Computed values

bare Ru(0001) surface, reaction HfCp(NMe2)3 → Hf(C5H5)(NMe2)2* + NMe2* (HfCp(NMe2)3 = (cyclopentadienyl)tris(dimethylamido)hafnium) at a full inhibitor layer of butanal (bound by butanal → C4H7O* + ½ H2; 3.8 per nm²), 1.57 nm² cell, gas at 10 Pa by transition-state theory on rev-vdW-DF2//r2SCAN+rVV10 (remark: not checked against measurements; an unconfirmed saddle; the product can fall back, so it assumes a further step that takes 1 s; with estimated vibrations) -> log10 of the net turnover frequency in s⁻¹ at 150 °C, neglecting competing reactions -33.8, log10 of the net turnover frequency in s⁻¹ at 250 °C, neglecting competing reactions -31.3, log10 of the net turnover frequency in s⁻¹ at 350 °C, neglecting competing reactions -29.5
gas-phase dissociative electron attachment e⁻ + Ta(NtBu)(OH)3 → Ta(OH)3⁻ + NtBu by B2GP-PLYP-D3(BJ)//ωB97X-D3(BJ) (remark: not checked against measurements; spin-contaminated) -> thermochemical threshold Eth(0 K) 6.23 eV
SiH3SiHSiH3(ads) on CoSi2(111) with Si termination and a precoverage of 16.1 Si/nm², 1.12 nm² cell by r2SCAN+rVV10//rev-vdW-DF2 (remark: the same calculation in rev-vdW-DF2 missed its lab check on clean surfaces) -> formation energy referenced to gas-phase SiH4 and H2 -0.98 eV
bare (110) face of RuAl, surface Al atom (bonded to 6 Ru and 4 Al, and to Pt of the adsorbate; 0.2 Å below the adsorbate-free surface's top heavy atom; one of 2 alike) beside intact adsorbed Pt(MeCp)Me3, coverage 1.00 per nm² by r2SCAN ΔSCF on r2SCAN+rVV10 geometries (remark: its lab check passed, but had no case like this; partly dissociated, with a bond stretched by over 18%; its calibration, in a metal, may not carry over; at best metastable, as a reacted form is lower) -> Al 2p3/2 BE (vs. EF, one-point calibration to experiment) 71.80 eV
aqueous conversion of [Co(C2H4NO2)(H2O)4]⁺ (octahedral, quartet, ligand bound by 1 O on N and 1 carbonyl O, protonated at amide N) to [Co(C2H4NO2)(H2O)3]⁺ (trigonal bipyramidal, quartet, ligand bound by 1 O on N and 1 carbonyl O, protonated at amide N), balanced by liquid water; ligand, in any protonation state: acetohydroxamate by ωB97M-V/SMD//B3LYP-D4 with no outer waters (remark: not checked against measurements) -> standard ΔG at 25 °C 11.1 kJ mol⁻¹
zinc oxide (ZnO), oxygen vacancy defect, net spin 0 μB at charge +2 and 1 μB at charge +1 by DD-r2SCAN (remark: one charge is never the lowest (negative U)) -> (+2/+1) defect level above the top of the valence band 2.40 eV, (+2/+1) defect level below the bottom of the conduction band 0.95 eV
gas-phase electron-impact dissociative ionization RhCl(NH2) + e⁻ → Cl⁺ + Rh(NH2) + 2e⁻ by ωB97M-V//ωB97X-D3(BJ) (remark: not checked against measurements; a ground state's spin is unsure) -> thermochemical threshold Eth(0 K) 16.35 eV
gaseous WCl5(NMe3) by ωB97M-V//PBE0-D3(BJ) -> ground-state multiplicity 2
model SiOCH: methylated a-SiO2, 2.8 Si-CH3 nm⁻², 1.4 OH nm⁻², reaction RuCpEt(CO)2 → Ru(C5H5)Et(CO)* + CO (RuCpEt(CO)2 = dicarbonyl(cyclopentadienyl)(ethyl)ruthenium) at a full inhibitor layer of (dimethylamino)trimethylsilane (bound by SiMe3(NMe2) + H* → SiC3H9* + C2H7N; 0.7 per nm²), 1.45 nm² cell by ωB97M-V//r2SCAN+rVV10 (remark: not checked against measurements; an unconfirmed saddle; one patch of a glass that a learned potential made; the slab may have a lower form) -> ΔETS (vs. separated reactants) 1.37 eV, activation energy from the adsorbed state 2.07 eV, TS energy on the inhibited surface relative to that on the uninhibited surface, each at its best site -0.02 eV
O_Se defect in a free-standing GaSe monolayer by r2SCAN+rVV10 (remark: depends on the cell's size; such values missed their lab check) -> (0/−1) defect level above the top of the valence band 2.65 eV, (0/−1) defect level below the bottom of the conduction band -0.06 eV, (0/-1) charge transition level relative to the vacuum level -3.43 eV, (−1/−2) defect level above the top of the valence band 3.38 eV, (−1/−2) defect level below the bottom of the conduction band -0.79 eV, (-1/-2) charge transition level relative to the vacuum level -2.71 eV
amorphous indium gallium zinc oxide with an atomic ratio of In:Ga:Zn = 4:1:1, In atom (bonded to 6 O; 3.38 Å from the defect) at interstitial H (charge -1; as a hydroxyl; nearest metals In at 2.4 Å, In at 2.5 Å, In at 2.8 Å, In at 2.9 Å and In at 2.9 Å) by r²SCAN (remark: such values missed their lab check, which had only other elements; a learned potential made the glass; it may ionize in a larger cell; metals trap two of the electrons, and in HSE06 such forms are almost never as stable as charge +1; includes a lasting rearrangement of the glass; the sign means little, as η is near 1) -> quadrupole coupling constant C_Q of ¹¹⁵In 149 MHz, electric field gradient asymmetry parameter 0.91
interstitial H near the interface of nitrided SiO2 on the polar faces of 4H-SiC, 1.0 Å into the amorphous SiO2 from interface 2, the C face, (000-1), of 4H-SiC against nitrided SiO2, bonded to 1 O at charge +1, bonded to 1 O at charge -1 by HSE (remark: one site in one model; the H stays a proton, with its electrons on the stack's own atoms; this method missed its lab check) -> effective correlation energy U_eff at charge state 0 0.67 eV
indium phosphide (InP), phosphorus on the indium site next to a substitutional oxygen impurity at the phosphorus site, in its lowest form at each charge by DD-r2SCAN -> relaxation volume in charge state +1 with the Fermi level at the valence band maximum -26.3 Å^3, relaxation volume ΔV_rel of the +1 charge state, Fermi energy at the conduction band edge -12.2 Å^3, formation energy shift per percent of tensile biaxial (001) strain, q = +1, at EF = EV 106 meV/%, strain derivative of the defect formation energy for uniaxial stress along [110] (tensile strain positive), charge state +1, EF at the VBM, minimum over defect orientations -16 meV/%, maximum strain derivative of the defect formation energy over orientations, uniaxial tension along [110], charge state +1, Fermi level at the VBM 121 meV/%
gas-phase reaction Hf(CH3O)(MeCp)2(CH3) + C6H5OH → Hf(OC6H5)(MeCp)2(CH3) + CH3OH, second reactant: a molecular model of a phenolic hydroxyl; surface modeled: an oxidised carbon mask, or a resist by r2SCAN-D4//ωB97X-D3(BJ) (remark: not checked against measurements) -> heat of reaction ΔH at 298 K -14.8 kJ mol⁻¹
Ge-O bond cleavage in Ge(OH)3-OH by HCl in aqueous solution, 3 further explicit waters, etchant at 1 mol/L, its parts already together, associative path by ωB97M-V/SMD//B3LYP-D4 (remark: this method missed its lab check) -> gas-phase electronic component of the free-energy barrier at 25 °C -117.3 kJ mol⁻¹, implicit solvation term in ΔG‡ (25 °C) 76.5 kJ mol⁻¹, zero-point vibrational energy (ZPVE) contribution to the Gibbs energy of activation at 25 °C 12.8 kJ mol⁻¹, ΔH_therm contribution to ΔG‡(25 °C) -1.5 kJ mol⁻¹, entropy correction (-TΔS) to the Gibbs activation energy at 25 °C 54.6 kJ mol⁻¹
monoclinic hafnium oxide (P2_1/c), substitutional palladium impurity at the hafnium site, net spin 1 μB at charge -1 and 0 μB at charge -2, in a metastable form at charge -2 by DD-r2SCAN (remark: a lower electronic state was found; such barriers missed their lab check, and real ones can be far lower) -> classical e⁻ capture barrier (CCD curve crossing, q_initial = -1) 0.67 eV, nonradiative electron capture barrier in the Marcus approximation, charge state -1 before capture 0.61 eV
amorphous In2O3 (a-In2O3), nearest metal to an H on metal at an O vacancy holding one H (charge +1) by LAK ΔSCF on r2SCAN geometries (remark: not checked against measurements; a learned potential made the glass; some sites include a lasting rearrangement of the glass) -> site-to-site variation (1σ) in the In 3d core-level shift across the 12 sites where the atom in question is In 0.23 eV
zinc-blende ZnS, substitutional antimony impurity at the sulfur site by r²SCAN (remark: the spin is unsure) -> unpaired electron count at charge +1 2, unpaired electron count at charge 0 1, unpaired electron count at charge -1 0.0, μ_Sb in the PAW sphere at defect charge state q = +1 0.51 Bohr magnetons
one vanadium atom on an unsupported 1H-WSe2 monolayer with a pair of selenium vacancies stacked directly above one another in the two faces by HSE06+rVV10 on r2SCAN+rVV10 geometries (remark: the same calculation in r2SCAN+rVV10 missed its lab check) -> binding energy at the most stable site, relative to the free atom (positive = bound) 3.22 eV, ΔETS for atom permeation, referenced to the gas-phase atom -0.94 eV, relative energy of the deepest site (zero: adatom on pristine sheet) -2.01 eV, energy of the penetration transition state referenced to the adatom on the pristine sheet 0.27 eV
CH3C(CH2)NC(CH3)N adsorbed on Cu(111) by rev-vdW-DF2 -> net adsorbate charge (Bader partitioning of the electron density) -0.84 e, ΔWF on adsorption, 0.9 nm² per adsorbate -0.83 eV, highest adsorbate normal-mode frequency (harmonic approximation) 3141 cm⁻¹
Cl/Si0.5Ge0.5(100)-(2×1) at a coverage of one Cl on each dimer atom, etch step (*Ge)SiCl3 + *Ge-Cl → *Ge-*Ge + SiCl4(g), where the two that stay were already bonded before the step (SiCl4 leaving, with a neighbour's Cl; once the site has reacted with 2 HCl), at the Si that starts bonded to Cl at 2.03, Cl at 2.03, Cl at 2.04 and Ge at 2.43 Å, whose 2.43 Å bond breaks, 1.22 nm² cell by r2SCAN+rVV10 (remark: includes the strain of a crowded layer; may include the relief of strain in an etched pit; one random arrangement of the alloy) -> outward surface dipole change per cell from before to after the step, with any gas-phase product removed 0.13 e Å
monoclinic Hf0.5Zr0.5O2, space group P21/c, doped with zinc (9.38% of cation sites) and containing 4.69% compensating oxygen vacancies, stress-free, one quasi-random Zr15Hf14Zn3O61 cell by r2SCAN+rVV10 -> effective coordination number of zinc 4.7, average first-shell bond length of Zn 2.061 angstrom, effective coordination number of hafnium 6.5, average first-shell bond length of Hf 2.110 angstrom, effective coordination number of zirconium 6.5, average first-shell bond length of Zr 2.134 angstrom
monoclinic HfO2, space group P21/c, doped with lutetium (6.25% of cation sites) and containing 1.56% compensating oxygen vacancies, stress-free, one quasi-random Hf30Lu2O63 cell by r2SCAN+rVV10 (remark: not checked against measurements) -> E − E_Pca2_1 -38.7 meV per formula unit
single Ag atom on freestanding 1T-ZrS2 monolayer with two S vacancies at nearest sites on opposite faces by HSE06+rVV10 on r2SCAN+rVV10 geometries (remark: not checked against measurements; the empty opening is metastable) -> trans-sheet penetration energy barrier measured from the as-landed position 1.35 eV